DFT results

Mg3CdS4 in No. 215 | r2SCAN+rVV10 | shear modulus G 19 GPa | E-modulus 52 GPa
Li2Cu5Si4O14 in No. 2 | r2SCAN+U | shear modulus G 53 GPa | E-modulus 131 GPa
BaSrGdNbO6(001) in No. 4 | r2SCAN+rVV10 | surface energy γ 1.19 J/m2
ZnWO4 in P2/c | G0W0 from r2SCAN (with r2SCAN's spin-orbit coupling added) | theoretical E_g,dir − E_g (G0W0+SOC) 0.00 eV
Lu3HgN in Pm-3m, (211) surface | r2SCAN | work function φ 3.25 eV
Pd4Au5(301) in No. 139 | PET-MAD, on structures that it relaxed and DFT didn't (remark: on (301), next to Au and Pd) | MLIP energy of adjacent coadsorbed H2 fragments (MLIP-relaxed structures) -0.94 eV
Cd3BeTe4 in No. 121 | r2SCAN with spin-orbit coupling | linear-in-k spin-splitting parameter of the conduction band edge from r²SCAN 0.04 eV Å | r2SCAN Rashba fraction of the CBM spin texture 0.00 % | r2SCAN VBM valley splitting 0.000 meV
zincblende lithium fluoride | r2SCAN | total magnetic moment per atom 0.00 μB per atom
Zr2Nb2C3(001) in No. 12 | PET-MAD, on structures that it relaxed and DFT didn't (remark: on (001), next to Nb) | MLIP activation barrier E_a for dissociation of adsorbed H2O at MLIP-optimized geometries 0.27 eV | energy of the H2O dissociation transition state, optimised and evaluated with a machine-learned interatomic potential -0.78 eV
Zr4CuGe in I422 | RPBE | RPBE adsorption energy of CO -2.726 eV
CaCu2V2O8(10-2) in No. 14 | r2SCAN+U | surface energy γ 0.65 J/m2
Mg8Hg7Zn16SnS32 in No. 111 | r2SCANh | V/N 21.9 Å3/atom
α-Si3N4 in P31c, In on Si's site | the study of a defect (r2SCAN, against HSE06's band edges, with one trapped carrier's self-interaction removed) | defect formation energy at mid-gap under the most favorable growth conditions 2.46 eV
tetragonal silver indium sulfide, substitutional vanadium impurity at the silver site | the study of a defect (r2SCAN, against HSE06's band edges) | defect formation energy at mid-gap under the most favorable growth conditions 1.17 eV
Pd13Ga2 in No. 2 | r2SCAN | shear modulus G 36 GPa | E-modulus 101 GPa
LaMg4Sn2(221) in No. 136 | r2SCAN (remark: on (221), next to La) | dissociation barrier of adsorbed CH4 (r2SCAN) 1.18 eV | ΔE‡_diss from CH4(g) (r²SCAN) 0.903 eV | energy of the CH4 dissociation transition state with the r2SCAN functional 0.90 eV
EuAu2Hg in No. 63 | r2SCAN (remark: the magnetic order is undecided) | total magnetic moment per atom 0.00 μB per atom
CuGa2AsSe2(51-2) in No. 8 | r2SCAN+rVV10 | IE (semilocal DFT) 4.91 eV | electron affinity E_ea calculated with a semilocal XC functional 4.31 eV
NiCuBi2 in No. 164 | r2SCAN | mean E_vac for a set of vacancies 0.99 eV
AcTiGe3(21-30) in No. 194 | r2SCAN | surface energy γ 1.19 J/m2
Ca23ZnSn4O32 in Cmmm, (110) surface | r2SCAN | surface energy γ 0.78 J/m2
HfTi4N4 in No. 87 | r2SCAN (remark: −2.24 eV on another face) | F adsorption energy (r2SCAN) -2.472 eV
NdSmTe3(101) in No. 62 | r2SCAN+rVV10 | surface energy γ 0.65 J/m2
Ti2PtN in No. 63 | r2SCAN | formation energy from the elements -1.45 eV per atom